Crystal & System & Theory & Remark & Barrier height from the separately adsorbed reactants [eV] \\
\hline
step in which adsorbed CH3CH2C(O)CHCCC and adsorbed O react to give adsorbed CH3CHC(O)CHCCC and adsorbed OH on Ir(211) & - & r2SCAN+rVV10//rev-vdW-DF2 & the same calculation in rev-vdW-DF2 missed its lab check & 1.56 \\
reaction ScCp2Cl* + H* → ScCpCl* + CpH* on Sc/Si-terminated ScSi(010) (axes c < a < b) & - & r2SCAN+rVV10//rev-vdW-DF2 & the same calculation in rev-vdW-DF2 missed its lab check; the saddle is only one stage's, and another may be higher; DFT didn't follow the whole path & 1.46 \\
reaction hfac* + O* → CF3C(O)CC(CF3)O* + OH* on Rh(111) & hfac: hexafluoroacetylacetonate & r2SCAN+rVV10//rev-vdW-DF2 & the same calculation in rev-vdW-DF2 missed its lab check; the slab's lower magnetic state isn't used & 1.65 \\
reaction TiCpCl3* + H* → TiCpCl2* + HCl* on Al-terminated γ-TiAl(110) & - & r2SCAN+rVV10//rev-vdW-DF2 & the same calculation in rev-vdW-DF2 missed its lab check; the energy of spin polarization is rev-vdW-DF2's; probably too high; only an estimate, as no saddle converged; the slab's lower magnetic state isn't used; the top lies below the separated reactants or products & 0.80 \\
step in which adsorbed AlH(CH3)2 and adsorbed IrCl(CO)3 react to give adsorbed AlH(CH3)2Cl and adsorbed Ir(CO)3 on Al/Ir-terminated IrAl(110) & - & optB88-vdW//rev-vdW-DF2 & the same calculation in rev-vdW-DF2 missed its lab check; a bond is so stretched that an adsorbate may be little more than its pieces; the barrier may be far too high, as the path may not begin at the reactant's lowest pose; only an estimate, as no saddle converged & 0.78 \\
the reaction TiF2* + H* → TiF* + HF* on Si-terminated C54-TiSi2(111) & - & RPBE//rev-vdW-DF2 & the saddle is only one stage's, and another may be higher; DFT didn't follow the whole path & 1.36 \\
the reaction HI* + O* → OH* + I* on Si-terminated Mo3Si(110) & - & RPBE//rev-vdW-DF2 & - & 0.01 \\
the reaction Ru(C2H5)Cp(CO)2* + O* → Ru(C2H4)Cp(CO)2* + OH* on Ru(10-15) & - & r2SCAN+rVV10//rev-vdW-DF2 & the same calculation in rev-vdW-DF2 missed its lab check & 2.15 \\
reaction of surface-bound Si2H6 with one iodine adatom to yield SiH3SiH2 and HI, both adsorbed, on the Si-terminated (210) face of TiSi (b axis shortest, a axis longest) & - & RPBE//rev-vdW-DF2 & an adsorbate has partly split; the barrier may be far too high, as the path may not begin at the reactant's lowest pose; only an estimate, as no saddle converged & 2.04 \\
Mo(111) surface reaction step Al(CH3)3Cl(s) + MoO2Cl(s) → Al(CH3)2Cl(s) + MoO2(CH3)Cl(s), with (s) denoting an adsorbed surface species & - & optB88-vdW//rev-vdW-DF2 & the same calculation in rev-vdW-DF2 missed its lab check; close to its periodic image, so may depend on the cell's size; the barrier may be far too high, as the path may not begin at the reactant's lowest pose; only an estimate, as no saddle converged; further bonds break past the saddle & 0.81 \\
step in which adsorbed CCCHCCHO and adsorbed O react to give adsorbed CCCHCCO and adsorbed OH on Cu(111) & - & rev-vdW-DF2 & this method missed its lab check & 1.24 \\
reaction MoF* + H* → Mo* + HF* on Si-terminated hexagonal MoSi2(10-11) & - & r2SCAN+rVV10//rev-vdW-DF2 & the same calculation in rev-vdW-DF2 missed its lab check; the saddle is only one stage's, and another may be higher; DFT didn't follow the whole path & 2.51 \\
step in which adsorbed Al(CH3)2Cl2 and adsorbed Rh(PF3)2 react to give adsorbed Rh(CH3)(PF3)2 and adsorbed Al(CH3)Cl2 on Al/Rh-terminated RhAl(110) & - & RPBE//rev-vdW-DF2 & - & 1.59 \\
reaction NiCp(NO)* + H* → Ni(NO)* + CpH* on Al/Ni-terminated NiAl(110) & - & r2SCAN+rVV10//rev-vdW-DF2 & the same calculation in rev-vdW-DF2 missed its lab check; the saddle is only one stage's, and another may be higher; DFT didn't follow the whole path & 2.49 \\
reaction WF2* + H* → WF* + HF* on Si-terminated tetragonal WSi2(112) & - & optB88-vdW//rev-vdW-DF2 & the same calculation in rev-vdW-DF2 missed its lab check; the saddle is only one stage's, and another may be higher; DFT didn't follow the whole path & 1.29 \\
IrSi(011) surface step from IrF2* + H* to IrF* + HF* (terminating layer Si, crystal axes b < a < c) & - & optB88-vdW//rev-vdW-DF2 & the same calculation in rev-vdW-DF2 missed its lab check; an earlier saddle may be higher & 0.07 \\
step in which adsorbed ScI3 and adsorbed AlH2 react to give adsorbed AlH2I and adsorbed ScI2 on Al/Sc-terminated Al3Sc(111) & - & RPBE//rev-vdW-DF2 & - & 1.24 \\
reaction Ta(N(CH3)2)2(NH)* + H* → Ta(N(CH3)2)(NH)* + HN(CH3)2* on N-terminated ε-TaN(10-11) & - & rev-vdW-DF2 & this method missed its lab check; the saddle is only one stage's, and another may be higher; DFT didn't follow the whole path & 2.45 \\
W(110) surface reaction step Al(CH3)3Cl(s) + WOCl3(s) → Al(CH3)2Cl(s) + WO(CH3)Cl3(s), with (s) denoting an adsorbed surface species & - & optB88-vdW//rev-vdW-DF2 & the same calculation in rev-vdW-DF2 missed its lab check; a bond is so stretched that an adsorbate may be little more than its pieces; the barrier may be far too high, as the path may not begin at the reactant's lowest pose; only an estimate, as no saddle converged; further bonds break past the saddle & 2.95 \\
the reaction CH3N(C)CHCN(CH)CH3* + O* → CH3N(C)CHCN(C)CH3* + OH* on Co(0001) & - & RPBE//rev-vdW-DF2 & - & 1.19 \\
step in which adsorbed C2H4 and adsorbed O react to give adsorbed CH2CH and adsorbed OH on Ni(111) & - & r2SCAN+rVV10//rev-vdW-DF2 & the same calculation in rev-vdW-DF2 missed its lab check & 1.16 \\
reaction NH2* + NH* → NH3* + N* on Hf/N-terminated HfN(100) & - & rev-vdW-DF2 & this method missed its lab check; the program warned about an electronic state; the top lies below the separated reactants or products & 1.13 \\
the reaction Si2H6* + I* → SiH3SiH2* + HI* on Si-terminated TaSi2(10-12) & - & r2SCAN+rVV10//rev-vdW-DF2 & the same calculation in rev-vdW-DF2 missed its lab check; an adsorbate has partly split; the surface itself rearranges & 1.50 \\
reaction between adsorbed RhCl(PF3)2 and one hydrogen adatom giving surface-bound Rh(PF3)2 and HCl on the Si-terminated (011) face of MnP-structured RhSi (axes chosen so that b < a < c) & - & r2SCAN+rVV10//rev-vdW-DF2 & the same calculation in rev-vdW-DF2 missed its lab check & 1.51 \\
the reaction TiF2* + H* → TiF* + HF* on Si/Ti-terminated Ti5Si3(0001) & - & RPBE//rev-vdW-DF2 & its magnetic state may differ from rev-vdW-DF2's; the program warned about an electronic state & 2.96 \\
reaction Al(CH3CH(CH2)CH3)3I* + Cu* → Al(CH3CH(CH2)CH3)2I* + Cu(CH3CH(CH2)CH3)* on Al-terminated θ-CuAl2(001) & - & rev-vdW-DF2 & this method missed its lab check; the surface itself rearranges; the saddle is only one stage's, and another may be higher; DFT didn't follow the whole path; the saddle is mainly another motion than the bond's breaking & 0.48 \\
the reaction SiI* + H* → HI* + Si* on Si-terminated NiSi2(111) & - & rev-vdW-DF2 & this method missed its lab check & 0.98 \\